Calculated properties

formula  system  theory  remark  result
non-crystalline InGaZnO4 formed by cooling at 270 kelvin per picosecond  O atom (bonded to 1 In, 2 Ga and 1 Zn; to 1 In, 1 Ga and 1 Zn without the defect; 2.94 Å from the defect) at interstitial H (charge -1; as a hydroxyl; nearest metals Zn at 2.6 Å, In at 2.7 Å, In at 2.7 Å, In at 2.7 Å and In at 2.9 Å)  HSE06 on r²SCAN geometries  such values missed their lab check; a learned potential made the glass; it may ionize in a larger cell; metals trap two of the electrons, and in HSE06 such forms are almost never as stable as charge +1  electric quadrupole coupling constant C_Q of the O-17 nucleus 2.53 MHz
amorphous phase of In-Ga-Zn-O with 2:1:1 cation stoichiometry  O atom (bonded to 3 In and 1 Ga; 2.76 Å from the defect) at interstitial H (charge +1; as a hydroxyl; nearest metals In at 2.6 Å, In at 2.8 Å, In at 2.8 Å, In at 3.0 Å and Ga at 3.1 Å)  r²SCAN  such values missed their lab check; a learned potential made the glass; the sign means little, as η is near 1  electric quadrupole coupling constant C_Q of the O-17 nucleus 2.52 MHz; EFG asymmetry parameter η 0.97
amorphous phase of In-Ga-Zn-O with 2:2:1 cation stoichiometry  O atom (bonded to 1 In, 1 Ga and 1 Zn; to 2 In, 1 Ga and 1 Zn without the defect; 3.75 Å from the defect) at interstitial H (charge +1; as a hydroxyl; nearest metals Ga at 2.3 Å, Ga at 2.4 Å, Ga at 2.6 Å, Zn at 2.7 Å and In at 2.7 Å)  HSE06 on r²SCAN geometries  such values missed their lab check; a learned potential made the glass  electric quadrupole coupling constant C_Q of the O-17 nucleus 5.34 MHz
amorphous In-Ga-Zn oxide (In:Ga:Zn = 1:1:2)  O atom (bonded to 2 Ga and 1 Zn at 1.82 to 1.95 Å), defect-free, quenched sample 1  HSE06 on r²SCAN geometries  such values missed their lab check; a learned potential made the glass  electric quadrupole coupling constant C_Q of the O-17 nucleus 5.04 MHz